Q: What does HSE06 give for a freestanding sheet of Nb<sub>2</sub>S<sub>2</sub>SeTe?
A: The calculated band gap is 0.00 eV.

Task: estimate the PBEsol result for cubic Sr<sub>2</sub>WInO<sub>6</sub> (space group Fm-3m, cubic).
Answer: calculated band gap 0.00 eV

Task: estimate the LDA result for triclinic C<sub>2</sub>F<sub>6</sub>Hg<sub>2</sub>O<sub>6</sub>S<sub>2</sub> (space group P-1, triclinic) (under 3 GPa) (remark: doubtful).
Answer: electron effective mass 3.79 m_e

Task: estimate the HISS result for ScTaPt₄Ga₂ (space group P6̄m2, #187) (lattice fixed to that of ScTaNi₄Ga₂).
Answer: calculated band gap 0.00 eV

Q: What does PET-OMat-S (machine-learned potential) give for orthorhombic Fe<sub>2</sub>CoNi<sub>4</sub> (space group Imm2, orthorhombic) (remark: without LO-TO splitting)?
A: The highest zone-center phonon is 273 cm-1.

Task: estimate the PBEsol result for tetragonal Sc<sub>2</sub>PdGa<sub>2</sub> (space group P4/mbm, tetragonal).
Answer: density of states within about 0.2 eV of the Fermi level 0.624 states/eV per atom, shear modulus (Hill average) 50.21 GPa, Young's modulus (Hill average) 130.0 GPa, elastic constant C11 152.0 GPa, elastic constant C12 116.8 GPa and elastic constant C13 69.54 GPa

Q: What does GFN1-xTB (tight binding) give for trigonal B<sub>2</sub>PAs (space group P3m1, trigonal) (biaxial ε<sub>∥</sub> = -2.4%, (0001) plane)?
A: The volume is 12.0 Å³/atom.

Q: What does r2SCANh give for monoclinic K<sub>2</sub>SrCd<sub>2</sub>Te<sub>4</sub> (space group C2/m, monoclinic)?
A: The calculated smallest direct gap is 2.275 eV.